## BiSbSe8Ta2, two-dimensional crystal
rev-vdW-DF2 results
formation energy from the elements: -0.30 eV atom⁻¹

## TiNiSi2 (space group Pmn21)
PET-OMat-S (machine-learned potential) results
formation energy from the elements: -0.54 eV atom⁻¹

## LaFe2Ir2As12 (lanthanum iron iridium arsenide) (space group C2/m)
r2SCAN results
remark: doubtful: it includes the strain energy of another functional's geometry
formation energy from the elements: -0.48 eV atom⁻¹

## NaAg2Cu3Cl6 (sodium silver copper chloride) (space group P31m)
PET-OMat-S (machine-learned potential) results
formation energy from the elements: -0.75 eV atom⁻¹